According to r²SCAN+U, CrMn2O4 [C2/c] has an effective mass of electrons along the crystallographic b axis of 1.1 m0, an effective electron mass at 2° to the a direction of 1.2 m0 and an electron effective mass at 2° from the normal to the ab plane of 5.1 m0.